First-principles data

Within DFT-r2SCAN, WSiC2 (space group Pm) (uniaxially strained by +1.5% along [010]) is found to have a density of states within about 0.4 eV of the Fermi level of 0.315 states/eV per atom, an energy relative to the unstrained cell of 2.557 meV/atom and a uniaxial stress, positive in tension of 4.859 GPa.
Within PBE+D3(BJ), AlB2As3 (space group P-6m2) (P = 1 GPa) is found to have a density of states within about 0.4 eV of the Fermi level of 0.260 states/eV per atom.
Mo3ReS4Se4 (space group Pm) (biaxially strained by -1.2% in the (001) plane) was studied in DFT (LDA), where its density of states within about 0.4 eV of the Fermi level equals 0.233 states/eV per atom.
VSSe (space group P3m1) (using the MoSSe cell parameters) was studied in PBE+D3(BJ), where its density of states within about 0.4 eV of the Fermi level equals 0.486 states/eV per atom, its spin polarisation near the Fermi level equals -12.65 % and its largest spin moment on one atom equals 0.795 μB.